Computed values

r²SCAN gives CsAg2F7 in Cmce, #64 a first-stage gravimetric F2 release capacity of 2.0 %.

r2SCAN+rVV10 predicts that K2CrF6 in I4/mmm has a first-stage gravimetric F2 release capacity of 7.8 %.